C<sub>14</sub>H<sub>22</sub>O<sub>8</sub>P<sub>2</sub>S<sub>2</sub> in P-1, triclinic | r²SCAN+rVV10 | elastic tensor component C<sub>45</sub> -0.6 GPa | elastic tensor component C<sub>46</sub> 1.2 GPa | elastic tensor component C<sub>56</sub> 1.0 GPa
Ag1 C1 La2 Ru1 in P4/mmm, tetragonal | r²SCAN | elastic tensor component C<sub>11</sub> 167 GPa | elastic tensor component C<sub>12</sub> 39.0 GPa | elastic tensor component C<sub>13</sub> 40.3 GPa | elastic tensor component C<sub>33</sub> 324 GPa | elastic tensor component C<sub>44</sub> 17.6 GPa | elastic tensor component C<sub>66</sub> 25.1 GPa
Cs3 Sb2 Sc1 in Ibam, orthorhombic | r²SCAN+rVV10 | elastic tensor component C<sub>11</sub> 19.1 GPa | elastic tensor component C<sub>12</sub> 9.3 GPa | elastic tensor component C<sub>13</sub> 5.1 GPa | elastic tensor component C<sub>22</sub> 24.1 GPa | elastic tensor component C<sub>23</sub> 10.8 GPa | elastic tensor component C<sub>33</sub> 37.9 GPa
Y4RuIr in C2/c | r²SCAN | elastic tensor component C<sub>11</sub> 103 GPa | elastic tensor component C<sub>12</sub> 42.9 GPa | elastic tensor component C<sub>13</sub> 48.3 GPa | elastic tensor component C<sub>22</sub> 116 GPa | elastic tensor component C<sub>23</sub> 41.6 GPa | elastic tensor component C<sub>33</sub> 121 GPa